{"compound": "WAg₅", "space_group": "R32, #155", "method": "vdW-DF-cx", "remark": "doubtful: it includes the strain energy of another functional's geometry", "E_f [eV atom⁻¹]": 0.58}
{"compound": "K₃AgO₂", "space_group": "Ibam, #72", "method": "LDA", "E_f [eV atom⁻¹]": -1.25}
{"compound": "Ag2SiS3", "space_group": "Cmc21", "method": "HSE06", "E_f [eV atom⁻¹]": -0.47}
{"compound": "RbTlO2", "space_group": "R3m", "method": "r2SCAN", "E_f [eV atom⁻¹]": -1.13}
{"compound": "Cu2HgGeSSe3", "space_group": "Cm", "method": "PET-MAD-S 1.6 (machine-learned potential)", "E_f [eV atom⁻¹]": -0.32}
{"compound": "VFe₂Rh", "space_group": "I4/mmm, #139", "method": "BEEF-vdW", "remark": "doubtful", "E_f [eV atom⁻¹]": -0.11}
{"compound": "ordered PtSi₀.₅Ge₁.₅", "space_group": "P3m1, #156", "method": "PBEsol", "E_f [eV atom⁻¹]": -0.06}
{"compound": "AgSn4", "space_group": "Ccce", "method": "OFR2", "E_f [eV atom⁻¹]": 0.08}